[r²SCAN] Ga2GeTe (I-42d), gap: HSE06, wavelength: 589, thickness: 500: theoretical Kane energy parameter of the lowest vertical band-to-band transition = 11.64 eV